Simulation summary

Formula  System  Theory  Remark  net energy of relocating that O atom into the electrode [eV]
ferroelectric orthorhombic (Pca2_1) HfO2(001) sandwiched between NiSi2(110) electrodes under short-circuit conditions  8 cation planes thick, fluorite-type NiSi2 strained to fit the film, abrupt single-domain model, polarization counted from cubic fluorite, polarized from bottom to top, with one O moved from the film's outermost layer into the electrode at the top interface, one per 79 Å², neutral cell  RPBE on r2SCAN+rVV10 geometries  the same calculation in r2SCAN+rVV10 missed its lab check; includes a change in the film far from the defect  3.20
a shorted capacitor of polar (Pca21) ZrO2 (001) between Pt(110) electrodes  8 cation planes thick, fcc Pt strained to fit the film, abrupt single-domain model, polarization counted from cubic fluorite, polarized from bottom to top, with one O moved from the film's outermost layer into the electrode at the top interface, one per 80 Å², neutral cell  PBEsol on r2SCAN+rVV10 geometries  the same calculation in r2SCAN+rVV10 missed its lab check; the electrode is strained by up to 5.3%; an electrode reconstructed; the defect may be spread over several sites; includes a change in the film far from the defect  2.93
short-circuited Au(111)/Hf0.5Zr0.5O2(001)/Au(111) capacitor with a polar Pca2_1 film  8 cation planes thick, ordered alloy, fcc Au strained to fit the film, abrupt single-domain model, polarization counted from cubic fluorite, polarized from bottom to top, with one O moved from the film's outermost layer into the electrode at the bottom interface, one per 79 Å², neutral cell  r2SCAN+rVV10  this method missed its lab check; an electrode reconstructed; includes a change in the film far from the defect  3.45
orthorhombic (Pca2_1) HfO2(001) ferroelectric capacitor with O-terminated RuO2(100) electrodes at zero bias  8 cation planes thick, rutile RuO2 strained to fit the film, abrupt single-domain model, polarization counted from cubic fluorite, polarized from bottom to top, with one O moved from the film's outermost layer into the electrode at the top interface, one per 79 Å², neutral cell  PBEsol with a finer k-mesh on r2SCAN+rVV10 geometries  the same calculation in r2SCAN+rVV10 missed its lab check; an electrode reconstructed; an energy is sensitive to spin  5.27
short-circuited Mo(110)/ZrO2(001)/Mo(110) capacitor with a polar Pca2_1 film  8 cation planes thick, bcc Mo strained to fit the film, abrupt single-domain model, polarization counted from cubic fluorite, polarized from bottom to top, with one O moved from the film's outermost layer into the electrode at the bottom interface, one per 80 Å², neutral cell  PBEsol with a finer k-mesh on r2SCAN+rVV10 geometries  the same calculation in r2SCAN+rVV10 missed its lab check  2.76